Simulation summary

TM predicts that the La1 N2 O1 Ta1 (010) surface (Pbcm) (d_slab = 8.4 Å) has an ionization potential of 5.15 eV.
DFT (PBEsol) gives the Cd2 Cu1 Ga1 S4 (010) surface (Cm) (d_slab = 9.7 Å) an ionization potential of 5.06 eV.
vdW-DF2 gives the Cu1 Ir1 S2 (010) surface (P21/m) (d_slab = 12.5 Å) an ionization potential of 5.55 eV.
DFT (PBEsol) gives the (001) surface of PbTe2 (Pnnm) (11.8 Å film) an ionization potential of 4.31 eV.
HLE17 predicts that the (010) surface of CdTe (Pbca) (18.4 Å film) has an ionization potential of 6.67 eV. As measured, CdTe (F-43m) has an ionisation energy of 5.72 eV.
r2SCAN meta-GGA predicts that the As1 Ba2 O1 P1 Zn2 (010) surface (Cm) (d_slab = 10.1 Å) has an ionization potential of 3.88 eV.
vdW-DF3-opt2 gives the Ag1 Cu1 In2 S4 (100) surface (I-42m) (d_slab = 11.3 Å) an ionization potential of 6.05 eV.
HSE06 hybrid DFT predicts that the B1 N2 Sc1 (11-20) surface (P3m1) (d_slab = 4.6 Å) has an ionization potential of 3.73 eV.
DFT (PBEsol) gives the (11-20) surface of Cd3HgS2Se2 (R3m) (10.5 Å film) an ionization potential of 5.69 eV.
HSEsol gives a (100) slab of stishovite (SiO2) (P42/mnm) (d_slab = 8.4 Å) an ionization potential of 10.06 eV. Measurements on SiO2 (amorphous) find an ionisation energy of 9.4 eV.
sX-LDA predicts that the (110) surface of BaPo (Fm-3m) (10.0 Å film) has an ionization potential of 4.31 eV.
HISS gives an atomically thin sheet of Ga1 I4 Y1 (C2/m) (1L) an ionization potential of 6.03 eV.
DFT (PBEsol) gives the Sr1 Te1 (11-20) surface (P63/mmc) (d_slab = 11.5 Å) an ionization potential of 4.53 eV.
DFT-LDA predicts that a sheet of VSe2H (R3m) (1 layer) has an ionization potential of 6.03 eV.
DFT (PBEsol) predicts that the Ca2 O5 W1 (001) surface (C2) (d_slab = 16.1 Å) has an ionization potential of 5.34 eV.
r2SCAN+D3(BJ)-ATM predicts that Cu substituting for Zn in a sheet of SnZnS2 (1 in 8) (remark: doubtful) has an ionization potential of 5.98 eV.
r2SCAN meta-GGA predicts that the I1 O6 Rh1 Sr1 (11-20) surface (P312) (d_slab = 5.2 Å) has an ionization potential of 5.78 eV.
DFT-LDA gives the Sb2 Zn1 (001) surface (P43212) (d_slab = 10.5 Å) an ionization potential of 4.61 eV.
r2SCAN+D3(BJ)-ATM gives the Al1 O2 Rb1 (110) surface (I-42d) (d_slab = 4.0 Å) an ionization potential of 4.66 eV.
DFT (PBEsol) predicts that the orthorhombic-I ZrO2 (010) surface (Pbca) (d_slab = 10.0 Å) has an ionization potential of 7.15 eV.
HISS gives the orthorhombic CaPbO3 (100) surface (d_slab = 8.9 Å) an ionization potential of 7.39 eV.
DFT (PBEsol) predicts that the S6 Sn5 (010) surface (C2/m) (d_slab = 11.2 Å) has an ionization potential of 4.87 eV.
DFT-LDA predicts that an atomically thin sheet of Ru1 Se2 (C2/m) (layer count 3) has an ionization potential of 5.13 eV.
DFT (PBEsol) gives the (100) surface of Ag5F4Br (I4/m) (11.7 Å film) an ionization potential of 5.59 eV.
HISS gives the Be2 P2 Ra1 (100) surface (I4/mmm) (d_slab = 9.4 Å) an ionization potential of 4.35 eV.
r2SCAN meta-GGA predicts that the Cd1 Mg1 Te2 (010) surface (Cm) (d_slab = 11.4 Å) has an ionization potential of 5.82 eV.
DFT (PBEsol) predicts that the Be1 S2 Zn1 (110) surface (I-42d) (d_slab = 7.2 Å) has an ionization potential of 6.34 eV.
HSE06 hybrid DFT predicts that the Ag1 Bi1 Se3 Sr1 (010) surface (P21/m) (d_slab = 8.4 Å) has an ionization potential of 5.65 eV.
DFT-LDA gives the Ca1 Cu1 La1 Te3 (010) surface (P21/m) (d_slab = 4.3 Å) an ionization potential of 5.32 eV.
HSE06 hybrid DFT gives the Li1 Na1 O2 Zn1 (100) surface (C2/m) (d_slab = 15.8 Å) an ionization potential of 5.00 eV.
HISS predicts that Bi substituting for Se (Bi_Se) in a sheet of Ga2 S1 Se1 (1 out of 8) (remark: doubtful) has an ionization potential of 6.33 eV.
r2SCAN meta-GGA predicts that the I2 Rb1 Tl1 (10-10) surface (R-3m) (d_slab = 5.8 Å) (remark: doubtful: a label or description may not fit the structure that was computed) has an ionization potential of 5.59 eV.